Simulation summary

When monoclinic Hf2Pt2S3Se5 [Pm, no. 6] is calculated with HSE06, the theoretical E_g is 0.88 eV.